First-principles data

Hf2GaN (space group P63/mmc) | r2SCAN | formation energy -1.22 eV/atom
Y₃Zn₂Ga (space group P-3m1, No. 164) | r2SCAN+SOC | formation energy -0.51 eV/atom
In₂Al₂AsBi₃ (space group P-4m2, No. 115) | LDA | formation energy -0.02 eV/atom
Pd6Au2Zn3Cd (space group I4mm) | r2SCAN | formation energy -0.43 eV/atom
YGe₂TaO₈ (space group I-4, No. 82) | HSE06 (remark: doubtful: it includes the strain energy of another functional's geometry) | formation energy -2.53 eV/atom
TiCu₂Ni₂ (space group I4/mmm, No. 139) | r2SCAN+rVV10 | formation energy -0.02 eV/atom
Ba2Ag6AlGa3 (space group P-6m2) | HSE06 | formation energy -0.20 eV/atom
MoAl4 (space group I4/m) | HSE06 | formation energy -0.25 eV/atom
SrO₂ (space group P4₂/mnm, No. 136) | LDA | formation energy -2.21 eV/atom; vs experiment: SrO2 (tetragonal, I4/mmm): formation enthalpy = -637 kJ/mol
HgCu2Bi (space group Pmmn) | r2SCAN | formation energy 0.16 eV/atom
In₂LuAlS₆ (space group R3, No. 146) | LDA | formation energy -1.14 eV/atom
Ta5NbC4 (space group P4/m) | PBEsol | formation energy -0.23 eV/atom
Ca₆AgAuAl₄ (space group I4/mmm, No. 139) | SOGGA (remark: doubtful: it includes the strain energy of another functional's geometry) | formation energy -0.25 eV/atom
Hf₂ZrC₃ (space group I4/mmm, No. 139) | WC (remark: doubtful: it includes the strain energy of another functional's geometry) | formation energy -0.99 eV/atom
Ag₂NiSi (space group P6₃/mmc, No. 194) | MACE-MPA-0 (machine-learned potential) | formation energy 0.02 eV/atom
Cd₂HgSe₂S (space group Cm, No. 8) | PBEsol | formation energy -0.46 eV/atom
Ag4Zn2Ga (space group Cmmm) | HSE06 | formation energy 0.01 eV/atom
TiMn₇Ge₄ (space group C2/m, No. 12) | PET-OMat-S (machine-learned potential) | formation energy -0.16 eV/atom
NaMgTeI (space group P3m1, No. 156) | r2SCAN | formation energy -1.28 eV/atom
Ti₃Zn₂NiInAl₂ (space group Amm2, No. 38) | SevenNet-l3i5 (machine-learned potential) | formation energy -0.37 eV/atom
SrInGaSe₄ (space group I222, No. 23) | MACE-MPA-0 (machine-learned potential) | formation energy -1.01 eV/atom
Li2YBiTe4 (space group P2/m) | rev-vdW-DF2 | formation energy -0.97 eV/atom
Y₂ZnC (space group P6₃/mmc, No. 194) | PET-OMat-S (machine-learned potential) | formation energy -0.28 eV/atom
Hf₂NiSi₂ (space group Immm, No. 71) | PBEsol | formation energy -0.91 eV/atom